Ba5Ag3 (Fmmm), neutral He interstitial, 32-atom cell by HSE06 → near-Fermi-level density of states (DOS, window half-width ≈ 0.4 eV) 0.779 states/eV per atom
AlCr<sub>2</sub>C (No. 160) by OFR2 → near-Fermi-level density of states (DOS, window half-width ≈ 0.4 eV) 0.862 states/eV per atom
SnAu<sub>4</sub>Ca<sub>3</sub> (No. 166), indium incorporated on the gold sublattice (14-fold site), 1-in-16 replacement by r²SCAN+SOC → near-Fermi-level density of states (DOS, window half-width ≈ 0.4 eV) 0.372 states/eV per atom
Bi<sub>2</sub>Rh<sub>3</sub>Se<sub>2</sub> (No. 12) by vdW-DF3-opt1 → near-Fermi-level density of states (DOS, window half-width ≈ 0.4 eV) 0.502 states/eV per atom
Sn<sub>2</sub>Pd<sub>6</sub>Sc (No. 189), neutral oxygen in an interstitial position, 27 atoms per supercell by HISS → near-Fermi-level density of states (DOS, window half-width ≈ 0.4 eV) 0.238 states/eV per atom
Al<sub>11</sub>Re<sub>4</sub> (No. 2), neutral rhenium-on-aluminum antisite (site 5 of 6), 30 atoms per supercell by r²SCAN → near-Fermi-level density of states (DOS, window half-width ≈ 0.4 eV) 0.262 states/eV per atom
Ir<sub>4</sub>MgSr<sub>2</sub>Sb<sub>3</sub> (No. 115) by r²SCAN → near-Fermi-level density of states (DOS, window half-width ≈ 0.4 eV) 0.489 states/eV per atom
CoIrTiSc (No. 216) by PBEsol → near-Fermi-level density of states (DOS, window half-width ≈ 0.4 eV) 0.673 states/eV per atom, spin polarization near the Fermi level 19.82 %, maximum site-projected spin moment 1.003 μ_B
Cr<sub>4</sub>KO<sub>8</sub> (No. 87), iron incorporated on the chromium sublattice, 12.5% Fe substitution by PBEsol (remark: doubtful) → near-Fermi-level density of states (DOS, window half-width ≈ 0.4 eV) 0.367 states/eV per atom, spin polarization near the Fermi level 99.11 %, net spin magnetic moment per cell 14 μ_B, maximum site-projected spin moment 1.968 μ_B
SnTa<sub>3</sub> (No. 123) by LDA → near-Fermi-level density of states (DOS, window half-width ≈ 0.4 eV) 0.722 states/eV per atom
Ba2CaMgPt4Ga4 (C2/m) by vdW-DF-C09 → near-Fermi-level density of states (DOS, window half-width ≈ 0.4 eV) 0.509 states/eV per atom
AlB2-type ScB2 (P6/mmm) by LDA (VWN) → near-Fermi-level density of states (DOS, window half-width ≈ 0.4 eV) 0.296 states/eV per atom